Simulation summary

Zn3SO2 (Cmc21), +1% biaxial strain in the (001) plane by PET-OMat-S (machine-learned potential) => volume per atom 14.8 Å3/atom
Co2PtNiSi4 (Pm, No. 6), +2% biaxial strain in the (010) plane by DFT (PBEsol) => volume per atom 12.5 Å3/atom